optB88-vdW//r²SCAN+rVV10 run on β-Si3N4(0001) with 6.0 OH and 6.0 NH per nm², reaction Ru(C6H6)(chd) → Ru(C6H6)* + chd (Ru(C6H6)(chd) = (benzene)(1,3-cyclohexadiene)ruthenium), 1.50 nm² cell (remark: not checked against measurements; the slab has a lower form) finished: ΔEr for forming the adsorbed products from the non-interacting reactants = 2.54 eV, ΔE_rxn (separated reactants → separated products) = 2.65 eV, E_des of the gaseous product = 0.11 eV
optB88-vdW//r²SCAN+rVV10 run on amorphous HfO₂ with 6.7 OH/nm², reaction C4H7O2* + H2O → nPrCOOH + OH* at a full inhibitor layer of butanoic acid (bound by nPrCOOH + OH* → C4H7O2* + H2O; 5.0 per nm²), surface cell area 1.19 nm² (remark: r2SCAN+rVV10 missed its lab check on layers' densities and losses; one patch of a glass that a learned potential made) finished: ΔE_rxn (separated reactants → separated products) = 1.32 eV
optB88-vdW//r²SCAN+rVV10 run on clean TiN (100) facet, reaction [C6H5N]H* + MoO2(acac)2 → [C6H5N]MoO2(acac)* + Hacac (MoO2(acac)2 = bis(acetylacetonato)dioxomolybdenum) at a full inhibitor layer of aniline (bound by aniline → C6H6N* + ½ H2; 4.5 per nm²), less one molecule per cell,, surface cell area 1.78 nm² (remark: not checked against measurements) finished: ΔEr for forming the adsorbed products from the non-interacting reactants = -0.82 eV, ΔE_rxn (separated reactants → separated products) = -0.96 eV
HSE06-D3(BJ)//r²SCAN+rVV10 run on amorphous SiO2 with 4.1 OH per nm², reaction C10H23Si* + H2 → C10H24Si + H* at a full inhibitor layer of (dimethylamino)dimethyl(octyl)silane (bound by SiMe2(nOct)(NMe2) + H* → SiC10H23* + C2H7N; 2.8 per nm²), 1.45 nm² cell (remark: r2SCAN+rVV10 missed its lab check on layers' densities and losses; one patch of a glass that a learned potential made; the reference surface relaxed to a lower form; the slab has a lower form) finished: ΔEr for forming the adsorbed products from the non-interacting reactants = 0.84 eV, ΔE_rxn (separated reactants → separated products) = 1.96 eV, E_des of the gaseous product = 1.12 eV
rev-vdW-DF2//r²SCAN+rVV10 run on bare W(110), reaction Al(iBu)3 → Al(iBu)2* + iBu* (Al(iBu)3 = triisobutylaluminium) at a full inhibitor layer of aniline (bound by aniline → C6H6N* + ½ H2; 2.7 per nm²), 1.48 nm² cell (remark: not checked against measurements) finished: ΔEr for forming the adsorbed products from the non-interacting reactants = 1.40 eV
optB88-vdW//r²SCAN+rVV10 run on pristine Ru(0001), reaction AlHMe2 → AlCH4* + CH2* + H* (in which further bonds part too; AlHMe2 = hydridodimethylaluminium), surface cell area 1.01 nm² (remark: not checked against measurements) finished: ΔEr for forming the adsorbed products from the non-interacting reactants = -3.23 eV
optB88-vdW//r²SCAN+rVV10 run on Co native oxide surface model: wurtzite CoO(0001), 5.7 OH/nm², all bridging, reaction [C6H6N]* + Ru(EtCp)2 → EtCp* + [C6H6N]Ru(EtCp) (Ru(EtCp)2 = bis(ethylcyclopentadienyl)ruthenium) at a full inhibitor layer of aniline (bound by aniline + OH* → C6H6N* + H2O; 3.6 per nm²), less one molecule per cell,, surface cell area 1.40 nm² (remark: not checked against measurements; this method nearly closes the oxide's gap) finished: ΔE_rxn (separated reactants → separated products) = 2.48 eV
optB88-vdW//r²SCAN+rVV10 run on hydrogen-terminated silicon (110) surface with one H atom on each topmost Si, reaction Si-H* + HfCl4 → Si-HfCl3* + HCl, surface cell area 1.25 nm² (remark: not checked against measurements) finished: ΔEr for forming the adsorbed products from the non-interacting reactants = 1.26 eV, ΔE_rxn (separated reactants → separated products) = 1.50 eV, E_des of the gaseous product = 0.24 eV
rev-vdW-DF2//r²SCAN+rVV10 run on bare Cu(111), reaction Hf(NMe2)4 → Hf(NMe2)3* + NMe2* (Hf(NMe2)4 = tetrakis(dimethylamido)hafnium) at a full inhibitor layer of isopropanol (bound by iPrOH → C3H7O* + ½ H2; 3.4 per nm²), less one molecule per cell,, 1.48 nm² cell (remark: not checked against measurements; the inhibitors move aside, over an unknown barrier) finished: ΔEr for forming the adsorbed products from the non-interacting reactants = 0.62 eV
rev-vdW-DF2//r²SCAN+rVV10 run on dimerized Ge(100)-(2×1) surface saturated with one H atom per dimer atom, reaction PH2(tBu) → PH(tBu)* + H* (PH2(tBu) = (tert-butyl)phosphine), surface cell area 1.28 nm² (remark: not checked against measurements) finished: ΔEr for forming the adsorbed products from the non-interacting reactants = -0.31 eV
r²SCAN+rVV10 run on a-WO₃ surface (4.1 OH nm⁻²) representing the native oxide of tungsten, reaction O-H* + Hf(NMe2)4 → O-Hf(NMe2)3* + HNMe2 (Hf(NMe2)4 = tetrakis(dimethylamido)hafnium) at a full inhibitor layer of 3-hexyne (bound by hexyne + H* → C6H11*; 2.7 per nm²), surface cell area 1.46 nm² (remark: not checked against measurements; a surface atom is drawn up, over an unknown barrier; may be too low, as electrons probably enter the slab's coarsely sampled conduction band; one patch of a glass that a learned potential made) finished: ΔEr for forming the adsorbed products from the non-interacting reactants = 0.79 eV, ΔE_rxn (separated reactants → separated products) = 0.19 eV
rev-vdW-DF2//r²SCAN+rVV10 run on clean TiC (100) facet, reaction MoOCl4 → MoOCl3* + Cl*, surface cell area 1.21 nm² (remark: not checked against measurements) finished: ΔEr for forming the adsorbed products from the non-interacting reactants = -3.67 eV
optB88-vdW//r²SCAN+rVV10 run on pristine Co(0001), reaction [C2H3O2]* + CoCp2 → C5H5* + [C2H3O2]Co(C5H5)* (CoCp2 = bis(cyclopentadienyl)cobalt) at a full inhibitor layer of acetic acid (bound by AcOH → C2H3O2* + ½ H2; 6.8 per nm²), less one molecule per cell,, surface cell area 1.47 nm² (remark: not checked against measurements) finished: ΔEr for forming the adsorbed products from the non-interacting reactants = 0.24 eV
ωB97M-V//r²SCAN+rVV10 run on Si0.5Ge0.5(100)-(2×1), with one H on each dimer atom, reaction Ru(dmbd)(CO)3 → Ru(dmbd)(CO)2* + CO (Ru(dmbd)(CO)3 = tricarbonyl(2,3-dimethylbutadiene)ruthenium), 1.22 nm² cell (remark: not checked against measurements; one random arrangement of the alloy) finished: ΔEr for forming the adsorbed products from the non-interacting reactants = -0.07 eV, ΔE_rxn (separated reactants → separated products) = 0.08 eV, E_des of the gaseous product = 0.14 eV
r²SCAN+rVV10 run on amorphous MoO₃ with 4.1 × 10¹⁴ OH/cm² (model of Mo native oxide), reaction [C2H5O]* + Ru(EtCp)2 → EtCp* + [C2H5O]Ru(EtCp) (Ru(EtCp)2 = bis(ethylcyclopentadienyl)ruthenium) at a full inhibitor layer of ethanol (bound by EtOH + OH* → C2H5O* + H2O; 3.4 per nm²), less one molecule per cell,, surface cell area 1.46 nm² (remark: not checked against measurements; one patch of a glass that a learned potential made) finished: ΔE_rxn (separated reactants → separated products) = 2.30 eV
optB88-vdW//r²SCAN+rVV10 run on amorphous InGaZnO₄ with 6.9 OH/nm², reaction Ru(tmm)(CO)3 → Ru(tmm)(CO)2* + CO (Ru(tmm)(CO)3 = tricarbonyl(trimethylenemethane)ruthenium) at a full inhibitor layer of aniline (bound by aniline + OH* → C6H6N* + H2O; 4.3 per nm²), less one molecule per cell,, surface cell area 1.16 nm² (remark: not checked against measurements; one patch of a glass that a learned potential made; the slab has a lower form) finished: ΔEr for forming the adsorbed products from the non-interacting reactants = 1.87 eV, ΔE_rxn (separated reactants → separated products) = 1.26 eV
rev-vdW-DF2//r²SCAN+rVV10 run on pristine Mo(110), reaction Mo(cht)(CO)3 → Mo(cht)(CO)2* + CO* (Mo(cht)(CO)3 = tricarbonyl(cycloheptatriene)molybdenum) at a full inhibitor layer of acetic acid (bound by AcOH → C2H3O* + O* + ½ H2; 3.9 per nm²), surface cell area 1.54 nm² (remark: not checked against measurements; a structure isn't fully relaxed) finished: ΔEr for forming the adsorbed products from the non-interacting reactants = -0.38 eV
rev-vdW-DF2//r²SCAN+rVV10 run on distorted bare cubic TaN(100) surface, reaction Hf(NMe2)4 → Hf(NMe2)3* + NMe2* (Hf(NMe2)4 = tetrakis(dimethylamido)hafnium), surface cell area 1.54 nm² (remark: not checked against measurements; a structure isn't fully relaxed; its electronic state is in doubt; the ideal slab's distortion is peculiar to this cell) finished: ΔEr for forming the adsorbed products from the non-interacting reactants = -3.52 eV
r²SCAN+rVV10 run on a-Si₂N₂O surface with 1.7 NH₂ nm⁻², 3.4 OH nm⁻² and 3.4 NH nm⁻², reaction N-H* + Ru(PhEt)(Et-chd) → N-Ru(Et-chd)(PhEt·H)* (Ru(PhEt)(Et-chd) = (1-ethyl-1,4-cyclohexadiene)(ethylbenzene)ruthenium), surface cell area 1.18 nm² (remark: not checked against measurements; its edge-sharing tetrahedra may be unusually reactive; one patch of a glass that a learned potential made; the slab has a lower form) finished: ΔEr for forming the adsorbed products from the non-interacting reactants = 0.26 eV
optB88-vdW//r²SCAN+rVV10 run on hydroxylated m-ZrO₂(-111) with 4.5 × 10¹⁴ bridging OH/cm², reaction O-H* + Mo(cht)(CO)3 → O-Mo(CO)3(cht·H)* (Mo(cht)(CO)3 = tricarbonyl(cycloheptatriene)molybdenum), surface cell area 1.33 nm² (remark: not checked against measurements) finished: ΔEr for forming the adsorbed products from the non-interacting reactants = -0.82 eV
RPBE//r²SCAN+rVV10 run on bare W-terminated (0001) WC, reaction Ru(tmm)(CO)3 → C7H5O3Ru* + H* (by C-H scission; Ru(tmm)(CO)3 = tricarbonyl(trimethylenemethane)ruthenium), surface cell area 0.88 nm² (remark: not checked against measurements) finished: ΔEr for forming the adsorbed products from the non-interacting reactants = -3.51 eV